H-passivated Si(001)-2×1, except at the reaction site, with a single subsurface Ge atom just below that site, reaction Cl* + H* → HCl(g) (recombinative desorption) at neighbouring atoms of two dimers in one row (Si-Cl and Si-H), 2.36 nm² supercell / transition-state theory on r2SCAN+rVV10 (remark: this method missed its lab check on barriers; the products lie above the transition state) / common logarithm of the reaction rate constant over the barrier (s⁻¹) at T = 400 °C -8.2 / common logarithm of the reaction rate constant over the barrier (s⁻¹) at T = 600 °C -3.1 / common logarithm of the reaction rate constant over the barrier (s⁻¹) at T = 800 °C 0.1 / common logarithm of the reaction rate constant over the barrier (s⁻¹) at T = 1000 °C 2.3
otherwise H-terminated Ge(001)-(2×1), reaction Cl* + H* → HCl(g) (recombinative desorption; both atoms leave one Ge atom) with both atoms from the first of two neighbouring top atoms that aren't dimerised (GeH-Cl and SnH-H), 2.56 nm² supercell / transition-state theory on r2SCAN+rVV10 (remark: this method missed its lab check on barriers) / common logarithm of the reaction rate constant over the barrier (s⁻¹) at T = 300 °C -2.4 / common logarithm of the reaction rate constant over the barrier (s⁻¹) at T = 400 °C 0.0 / common logarithm of the reaction rate constant over the barrier (s⁻¹) at T = 500 °C 1.8